Within HSEsol, LiRbSe2Zn (No. 119) is found to have an average volume per atom of 23.6 Å³ per atom.